Simulation summary

compound  case  method  remark  result
hexafluoroacetylacetone (enol) adsorbed on amorphous SiO2 with 2.1 OSiMe3 and 2.1 OH per nm²  0.69 intact molecules per nm²  ωB97M-V//r²SCAN+rVV10  not checked against measurements; one small patch, and a learned potential made the glass; the surface is metastable, as it has a lower form  energy of adsorption, negative when adsorption is favorable -0.71 eV
SiMe2(NMe2)2 adsorbed on fluorinated α-Al2O3(0001), with 15.3 bridging F per nm²  coverage 0.73 per nm², intact  r²SCAN+rVV10  not checked against measurements  energy of adsorption, negative when adsorption is favorable -0.47 eV
SiMe3(OMe) adsorbed on Ru(0001), with a full layer of H in fcc hollows  0.99 intact molecules per nm²  r²SCAN+rVV10  not checked against measurements  energy of adsorption, negative when adsorption is favorable -0.53 eV
GaCl3 adsorbed on hydroxylated anatase TiO2(001), with 4.7 terminal OH per nm²  coverage 0.78 per nm², intact  r²SCAN+rVV10  not checked against measurements; the real surface's reconstruction is left out; counts from the monomer, though the vapour can be largely dimers  energy of adsorption, negative when adsorption is favorable -1.75 eV
InMe3 adsorbed on hydroxylated monoclinic HfO2(-111), with 2.3 terminal OH and 2.3 bridging OH per nm²  0.76 intact molecules per nm²  r²SCAN+rVV10  not checked against measurements  energy of adsorption, negative when adsorption is favorable -1.47 eV
acetone adsorbed on bare Ge(100), with buckled dimers (p(2×2))  coverage 0.78 per nm², intact  rev-vdW-DF2//r²SCAN+rVV10  the same calculation in r2SCAN+rVV10 missed its lab check  energy of adsorption, negative when adsorption is favorable -0.74 eV
Al(C2H5)3 adsorbed on Al/Ni-terminated NiAl(110) precovered with 1.8 (Cp) per nm²  1.64 nm² cell  optB88-vdW//rev-vdW-DF2  the same calculation in rev-vdW-DF2 missed its lab check on clean surfaces  E_ad (negative = bound) -1.34 eV
adsorbed BiCl3 on bare Cu(111)  1.14 intact molecules per nm²  vdW-DF2  the same calculation in r2SCAN+rVV10 missed its lab check; at best metastable, as a reacted form is lower in r2SCAN+rVV10  energy of adsorption, negative when adsorption is favorable -0.42 eV
RhCl(CO)2 adsorbed on CO-precovered Rh(111) with 7.9 CO per nm²  supercell area of 1.01 nm²  optB88-vdW//rev-vdW-DF2  the same calculation in rev-vdW-DF2 missed its lab check on clean surfaces; an adsorbed state may be short-lived  E_ad (negative = bound) -2.35 eV; change in adsorbate binding energy from the clean surface (positive = weakened, negative = strengthened) 1.19 eV
SiCl4 adsorbed on a free sheet of graphene  coverage 0.77 per nm², intact  RPBE-D3//r²SCAN+rVV10  not checked against measurements  energy of adsorption, negative when adsorption is favorable -0.36 eV
RuO4 on Si(111) terminated by one H atom per surface Si atom  0.87 intact molecules per nm²  RPA+rSE@PBEsol//r²SCAN+rVV10  not checked against measurements; at best metastable, as a reacted form is lower in r2SCAN+rVV10; a bond of the surface opens  energy of adsorption, negative when adsorption is favorable -2.97 eV
Mo(PF3)6* on N-precovered Mo(110), 4.6 N nm⁻²  supercell area of 1.75 nm²  r²SCAN+rVV10//rev-vdW-DF2  the same calculation in rev-vdW-DF2 missed its lab check on clean surfaces; the search may have missed a lower arrangement of the layer  E_ad (negative = bound) -0.78 eV; change in adsorbate binding energy from the clean surface (positive = weakened, negative = strengthened) -0.12 eV
HBr adsorbed on W(110), with half a layer of O in threefold hollows (2×1)  coverage 0.88 per nm², intact  RPBE  not checked against measurements; at best metastable, as a reacted form is lower in r2SCAN+rVV10  energy of adsorption, negative when adsorption is favorable -0.05 eV
tBuOH adsorbed on Si0.5Ge0.5(100)-(2×1), with one H on each dimer atom  0.82 intact molecules per nm²  rev-vdW-DF2//r²SCAN+rVV10  not checked against measurements; one random arrangement of the alloy; at best metastable, as a reacted form is lower in r2SCAN+rVV10  energy of adsorption, negative when adsorption is favorable -0.33 eV
trimethyl(pyrrolidino)silane adsorbed on β-Si3N4(0001) with 6.0 NH2 and 6.0 NH per nm²  coverage 0.67 per nm², intact  HSE06-D3//r²SCAN+rVV10  not checked against measurements  energy of adsorption, negative when adsorption is favorable -0.73 eV
NH3 adsorbed on the Al-terminated θ-CuAl2(001) surface  -  optB88-vdW//rev-vdW-DF2  the same calculation in rev-vdW-DF2 missed its lab check  E_ad (negative = bound) -0.91 eV
BCl3 adsorption complex on fully NH-terminated TiN(111), the NH sitting in the following N layer positions  1.08 intact molecules per nm²  r²SCAN+rVV10  not checked against measurements; an idealized termination  energy of adsorption, negative when adsorption is favorable -1.02 eV
adsorbed Si3H8 on Si-terminated CoSi2(111)  -  optB88-vdW//rev-vdW-DF2  the same calculation in rev-vdW-DF2 missed its lab check; an adsorbed state has a lower form, perhaps behind a barrier  E_ad (negative = bound) -0.63 eV; formation energy w.r.t. SiH4(g) + H2(g) -0.43 eV
Ir(CH3COCHCOCH3)3 adsorbed on the (111) face of iridium  acac: acetylacetonate  RPBE//rev-vdW-DF2  the same calculation in rev-vdW-DF2 missed its lab check  E_ad (negative = bound) 1.53 eV; ΔE_form (ref. Ir(s), CH4(g), H2O(g), H2(g)) 21.74 eV
SiH2I2 adsorbed on Si-terminated PtSi(011) (axes b < a < c) precovered with 6.3 Cl per nm²  supercell area of 1.58 nm²  optB88-vdW//rev-vdW-DF2  the same calculation in rev-vdW-DF2 missed its lab check on clean surfaces; the surface itself rearranges  E_ad (negative = bound) -0.48 eV